First-principles data

formula; system; method; remark; result
[RhCl(CO)2]2 + Si2H6 thermal ALD of Rh on an Rh(211) substrate; doses: 10 Pa for 2 s then 100 Pa for 10 s, with 5 s purges; a mean-field microkinetic model on RPBE//rev-vdW-DF2 (worse than guessing on published processes); "this model missed its lab check; every site acts as a step edge in the model; the model has no sink for the precursor's carbon, so any that stays limits growth; some by-products' volatility is assumed; saturation is unsure, as dense layers rebuild the surface; unlimited, CVD-like growth from an endless supply of gas, with solid Rh2Si favoured"; net Rh growth per cycle (100 °C) 56 atoms/nm²
thermal ALD of RhSi on Si-terminated MnP-type RhSi(011) (axes b < a < c) from Rh(C2H4)2Cp, then SiCl4, then H2; doses: 10 Pa for 2 s then 100 Pa for 10 s then 100 Pa for 10 s, with 5 s purges; a mean-field microkinetic model on optB88-vdW//rev-vdW-DF2 (worse than guessing on published processes); "this model missed its lab check; the model has no sink for the precursor's carbon, so any that stays limits growth; no growth of RhSi, with solid C favoured; that may be false, as this functional puts deposition too far uphill"; "net Rh growth per cycle (100 °C) 0.00 atoms/nm²; net Si growth per cycle (100 °C) 0.00 atoms/nm²"